Simulation summary

At the r2SCAN meta-GGA level, Ti6CrSb2 in Amm2 (+2% uniaxial strain along [001]) shows a calculated band gap of 0.0 eV.
According to TPSS, tetragonal Ga$_{8}$P$_{7}$Sb in I$\bar{4}$2m, #121 ((001) biaxial strain, ε = -0.8%) has a calculated band gap of 1.3 eV.
According to DFT (PBEsol), marcasite iron(II) disulfide in Pnnm, #58 (uniaxially strained by +1.2% along [010]) has a calculated band gap of 0.9 eV.
According to DFT (PBEsol), CoAg4Cu3 in P3m1 (+1.5% biaxial strain in the (10-10) plane) has a calculated band gap of 0.0 eV.
According to HSEsol, B2 TiAu in Pm-3m (at 7.5 GPa) has a calculated band gap of 0.0 eV.
At the DD-RSH-CAM level, triclinic C$_{2}$H$_{6}$N$_{10}$O$_{2}$ in P$\bar{1}$, #2 (at a pressure of 2 GPa) shows a calculated band gap of 5.9 eV.
At the HSE06 hybrid DFT level, VSn4S6Se4 in P3m1 shows a calculated band gap of 0.0 eV.
According to HSE06 hybrid DFT, orthorhombic Be$_{8}$HfTa$_{3}$ in Fmmm, #69 has a calculated band gap of 0.0 eV.
According to WC, NaPbCoH6 in F-43m has a calculated band gap of 1.2 eV.
At the r2SCAN meta-GGA level, CuCrO2 in P63/mmc (+1.5% biaxial strain in the (0001) plane) shows a calculated band gap of 1.7 eV. When unstrained CuCrO2 (R-3m) is measured, the band gap is 3.2 eV.
According to HSE06 hybrid DFT, hexagonal Nb$_{2}$NiAl$_{3}$ in P6$_{3}$/mmc, #194 ((10$\bar{1}$0) biaxial strain, ε = -1.2%) has a calculated band gap of 0.0 eV.
At the HSE06 hybrid DFT level, tetragonal NbNO$_{5}$ in P4/nmm, #129 shows a calculated band gap of 3.8 eV.
According to PBEsol+SOC, TaTi2S2Se4 in Cm (on the lattice of TaSn2S2Se4) has a calculated band gap of 0.0 eV.
According to HSE12, rhombohedral AgGaSTe in R3m, #160 has a calculated band gap of 1.0 eV.
At the DFT (PBEsol) level, orthorhombic TaMoSi in Pnma, #62 shows a calculated band gap of 0.0 eV.
According to HSE06 hybrid DFT, MoZrVS6 in P3m1 has a calculated band gap of 0.0 eV.